Formula & System & Functional & Remark & Result \\
\hline
fluorine substituting for oxygen in amorphous indium gallium oxide with In:Ga = 3:1 & O site with bond lengths of 1.89, 1.98 Å (O–Ga) and 2.15, 2.45 Å (O–In) before defect formation, ε_F at the CBM, μ = ½E(F2) and ½E(O2) & DFT-HSE06 & a learned potential made the glass; not checked against measurements; one site in one model; includes a lasting rearrangement of the glass & E_f (q = +1) -1.17 eV \\
fluorine substituting for oxygen in amorphous gallium zinc oxide with Ga:Zn = 1:2 & E_F at CBM, vs. ½F2 and ½O2, original O-site coordination: 1 Ga (1.85 Å) + 3 Zn (2.01, 2.01, 2.10 Å) & DFT-r2SCAN & a learned potential made the glass; not checked against measurements; one site in one model; may include the glass's own relaxation & E_f (q = +1) -0.39 eV; E_f (q = -1) 0.16 eV \\